Calculated properties

Mn diffusion along the Σ11 [1-10] symmetric tilt boundary with a (113) boundary plane in fcc Rh by r2SCAN (remark: this method missed its lab check) => activation energy including any defect formation (along [1-10]) 2.29 eV, activation energy including any defect formation (along [33-2]) 3.21 eV, activation energy in the easiest direction minus the bulk's -1.32 eV, activation energy in the easiest direction minus the bulk's, plus the segregation energy -1.40 eV
Cl diffusion along the Σ7 (111) twist grain boundary in fcc Cu by RPBE (remark: the same calculation in r2SCAN missed its lab check) => activation energy including any defect formation (along [3-2-1]) 1.17 eV, activation energy including any defect formation (along [14-5]) 1.17 eV, activation energy in the easiest direction minus the bulk's -0.07 eV, activation energy in the easiest direction minus the bulk's, plus the segregation energy -0.57 eV
boundary diffusion of In along the commensurate (coincidence) Cu(111)/3C-SiC(111) interface, Si termination, domain-matched at 13:9 surface unit cells, 13.9° twist, SiC carrying strains of -1.4% and -1.4% by PBEsol (remark: the same calculation in r2SCAN missed its lab check; an idealized interface) => activation energy including any defect formation (along [-101]) 1.57 eV, activation energy including any defect formation (along [1-21]) 1.57 eV, activation energy in the easiest direction minus the bulk's -0.23 eV, activation energy in the easiest direction minus the bulk's, plus the segregation energy -0.28 eV
W diffusion in bulk Ru by r²SCAN+rVV10 (remark: the same calculation in r2SCAN missed its lab check) => activation energy including any defect formation 5.51 eV
bulk diffusion of Ru in Mo by PBEsol (remark: the same calculation in r2SCAN missed its lab check) => activation energy including any defect formation 3.76 eV
diffusion of Ti along the fcc Ir Σ5 (310)[001] symmetric tilt GB by RPBE (remark: the same calculation in r2SCAN missed its lab check) => activation energy including any defect formation (along [001]) 2.27 eV